{"compound": "orthorhombic AlGaP₂", "space_group": "Pmn2₁", "method": "LDA", "energy relative to the composition-weighted average of AlP and GaP in their P42/mnm forms [meV/atom]": 3.643}